HfO2 (Pca21), interstitial Ar | HSE06 (remark: the guest may have taken a host atom's site) | distance from the Ar atom to its nearest neighbour, Hf (charge +2): 2.44 Å